{"formula": "Al2AuZn3", "sg": "R-3m", "case": "on the lattice of Mg2AuZn3", "xc": "DFT (r2SCAN)", "nearest-neighbor distance averaged over all atoms [Å]": 2.722, "average Al-site bond length (16 nearest neighbors) [Å]": 3.082}
{"formula": "LaNiO4", "sg": "P-1", "xc": "DFT (PBEsol)", "remark": "without LO-TO splitting", "highest phonon wavenumber at q = 0 (without LO–TO splitting) [cm-1]": 896}
{"formula": "Cs2RbZn3H9", "sg": "R-3m", "xc": "MACE-MPA-0 (machine-learned potential)", "cell volume per atom [Å^3/atom]": 14.8}
{"formula": "BaCaBiTaO6", "sg": "R3", "xc": "r2SCAN+D3(BJ)", "heat of formation [eV per atom]": -2.79}
{"formula": "SrHfN2", "sg": "#166", "case": "in the unit cell of CaHfN2", "xc": "r2SCANh", "calculated band gap [eV]": 1.11}
{"formula": "KInS", "sg": "Pnma", "xc": "r2SCAN+SOC", "heat of formation [eV per atom]": -0.72}
{"formula": "TiMoSi3C5", "sg": "#156", "case": "(0001) biaxial strain, ε = +1%", "xc": "MS2", "density of electronic states g(E) within roughly 0.2 eV on either side of the Fermi level [states/eV per atom]": 0.302}
{"formula": "MoGeC2", "sg": "#156", "xc": "DFT (r2SCAN)", "cell volume per atom [Å^3/atom]": 12.4}
{"formula": "ZrAu3", "sg": "I4/mmm", "xc": "DFT (r2SCAN)", "ρλ figure of merit for basal-plane transport [10⁻¹⁶ Ω m²]": 10.38, "c-axis resistivity–mean free path product [10⁻¹⁶ Ω m²]": 15.77}
{"formula": "Pd4Cu2InSn", "sg": "#65", "xc": "hybrid DFT (HSE06)", "heat of formation [eV per atom]": -0.59}
{"formula": "LiMg3Sc4Pt4", "sg": "#2", "xc": "DFT (LDA)", "remark": "doubtful: it includes the strain energy of another functional's geometry", "mixing energy relative to MgScPt and LiScPt in the Cmcm structure [meV/atom]": 2.462}
{"formula": "K2CaMgAs2", "sg": "#115", "xc": "DFT (r2SCAN)", "heat of formation [eV per atom]": -0.93}
{"formula": "VMnAl2", "sg": "#44", "xc": "DFT (PBEsol)", "cell volume per atom [Å^3/atom]": 12.6}
{"formula": "CoSnCl5F", "sg": "#1", "xc": "HISS", "magnetic moment per atom [μ_B/atom]": 0.38}
{"formula": "Li2MgPbSe3S", "sg": "#1", "xc": "optB88-vdW", "heat of formation [eV per atom]": -0.98}
{"formula": "Sr2CN2ClBr", "sg": "#8", "xc": "DFT (PBEsol)", "cell volume per atom [Å^3/atom]": 21.5}
{"formula": "SrYCuS3", "sg": "Cmcm", "xc": "DFT (PBEsol)", "heat of formation [eV per atom]": -1.76}
{"formula": "VZrSnSe6", "sg": "R3", "xc": "rVV10", "cell volume per atom [Å^3/atom]": 25.1}
{"formula": "In2Al2N3Sb", "sg": "#6", "case": "(100) biaxial strain, ε = -1.5%", "xc": "DFT (PBEsol)", "calculated band gap [eV]": 0.00}
{"formula": "HPbSeCl", "sg": "#12", "case": "(001) biaxial strain, ε = +1.5%", "xc": "hybrid DFT (HSE06)", "calculated smallest direct gap [eV]": 2.547}
{"formula": "Pt2Cu3", "sg": "#166", "case": "biaxially strained by +2.4% in the (0001) plane, cell otherwise fixed", "xc": "DFT (r2SCAN)", "remark": "without LO-TO splitting", "highest phonon wavenumber at q = 0 (without LO–TO splitting) [cm-1]": 228}
{"formula": "Sr3PBr3", "sg": "Pm-3m", "xc": "DFT (PBEsol)", "cell volume per atom [Å^3/atom]": 32.9}
{"formula": "InAl3As2Sb2", "sg": "#160", "xc": "r2SCAN+SOC", "heat of formation [eV per atom]": -0.36}
{"formula": "TaV3Zn2C2", "sg": "P3m1", "xc": "DFT (r2SCAN)", "heat of formation [eV per atom]": -0.44}
{"formula": "PdTeSe", "sg": "#14", "case": "+0.8% axial strain in the [010] direction", "xc": "r2SCAN+rVV10", "cell volume per atom [Å^3/atom]": 22.6}
{"formula": "KSr2AsO", "sg": "P4/mmm", "xc": "rMS-RPBEl", "heat of formation [eV per atom]": -1.37}
{"formula": "ZnIn4P4S", "sg": "#160", "xc": "DFT (PBEsol)", "elastic modulus C13 [GPa]": 38.53, "elastic modulus C33 [GPa]": 123.6, "elastic modulus C44 [GPa]": 27.33, "νH": 0.297, "longitudinal acoustic velocity (polycrystalline average) [km/s]": 4.831, "transverse wave speed cT in a polycrystalline solid [km/s]": 2.596}
{"formula": "MgLa2GeO6", "sg": "R-3", "xc": "hybrid DFT (HSE06)", "calculated band gap [eV]": 5.99}
{"formula": "CaFeCoP2", "sg": "#119", "xc": "DFT (r2SCAN)", "remark": "doubtful: it relaxed to a cell whose proportions differ from the given one's by over 8%", "bulk modulus B [GPa]": 91}
{"formula": "HfTi5N6", "sg": "P4/mmm", "xc": "DFT (PBEsol)", "heat of formation [eV per atom]": -1.89}
{"formula": "Zn4S2SeTe", "sg": "#6", "case": "-1.6% axial strain in the [100] direction", "xc": "hybrid DFT (HSE06)", "calculated smallest direct gap [eV]": 2.041}
{"formula": "CdPdAu6", "sg": "#139", "case": "at a pressure of 2 GPa", "xc": "DFT (r2SCAN)", "lowest Γ-point phonon frequency excluding acoustic modes (imaginary reported as negative) [cm-1]": 53.28}